Computed values

4H-SiC (P63mc) with N on 1.56% of the C sites (7.6×10²⁰ cm⁻³), periodic array of neutral dopants, site beside 4 Si (quasi-cubic), at the undoped r2SCAN lattice, site symmetry 3m, no spin-orbit coupling by LAK on r2SCAN geometries (remark: the same calculation in HSE06 missed its lab check; another form is close in energy, and other methods may prefer it; the Fermi level is uncertain) -> Fermi level position above the VBM 3.225 eV